Compound; System; Theory; d(Pt–C) of the breaking bond [angstrom]; Mayer bond order (MBO) of the Pt–C bond being broken; d(H–N) of the breaking bond [angstrom]; Mayer bond order (MBO) of the H–N bond being broken; Pt···N separation in the nascent bond [angstrom]; Mayer bond order of the forming Pt-N bond
transition state of the gas-phase protolysis Pt(CH3)2(cod) + HN(CH3)2 → Pt(N(CH3)2)(CH3)(cod) + CH4; "singlet path; cod: 1,5-cyclooctadiene"; ωB97X-D3(BJ); 2.48; 0.45; 1.31; 0.36; 2.22; 0.36